compound & symmetry & method & result \\
\hline
apatite-type Ba$_5$Mn$_3$O$_{12}$F & - & r²SCAN+U & C11 100 GPa; C12 48.7 GPa; C13 45.6 GPa; C33 114 GPa; C44 25.7 GPa \\
MoCsBr6 & C2/c & r²SCAN+U+rVV10 & C46 1.0 GPa \\
orthorhombic Ca$_2$GeS$_3$ & Immm, No. 71 & r2SCAN meta-GGA & C44 29.6 GPa; C55 62.1 GPa; C66 30.0 GPa \\
Tl(H2S)(SH) & P-1 & r²SCAN+rVV10 & C44 4.6 GPa; C55 11.0 GPa; C66 4.5 GPa; C14 1.3 GPa; C15 -0.1 GPa; C16 -2.2 GPa \\
monoclinic YMg$_3$Pt & P2$_1$/m, No. 11 & r2SCAN meta-GGA & C44 10.8 GPa; C55 17.5 GPa; C66 30.1 GPa; C15 7.8 GPa; C25 -3.4 GPa; C35 -6.3 GPa \\
Ce3CdAlS7 & P63 & r2SCAN meta-GGA & C11 97.3 GPa; C12 30.7 GPa; C13 37.0 GPa; C33 46.3 GPa; C44 35.6 GPa \\
demicheleite-(Br) (BiSBr) & - & r²SCAN+rVV10 & C11 38.1 GPa; C12 14.9 GPa; C13 16.7 GPa; C22 66.9 GPa; C23 21.6 GPa; C33 31.6 GPa \\
monoclinic Ca$_2$AgZn$_2$ & C2/c, No. 15 & r2SCAN meta-GGA & C11 67.0 GPa; C12 23.4 GPa; C13 46.6 GPa; C22 64.9 GPa; C23 35.2 GPa; C33 62.3 GPa \\